crystal & space group & theory & remark & formation energy [eV/atom] \\
\hline
NbAlRu & No. 51 & r2SCAN+D3(BJ)-ATM & - & -0.3 \\
In2Sn & Fm-3m & DFT (r2SCAN) & - & 0.1 \\
LuBiO4 & No. 14 & r2SCAN+D3(BJ) & - & -2.2 \\
ordered TiS1.5Se0.5 & No. 156 & vdW-DF-cx & doubtful: it includes the strain energy of another functional's geometry & -1.3 \\
Li4Cl2IBr & No. 82 & hybrid DFT (HSE06) & - & -1.7 \\
CaLaGdCu6 & No. 194 & DFT (r2SCAN) & - & -0.1 \\
LaYCu4Si4 & Cmmm & DFT (r2SCAN) & - & -0.6 \\
AgAu3Bi4O8 & No. 44 & MACE-MPA-0 (machine-learned potential) & - & -0.9 \\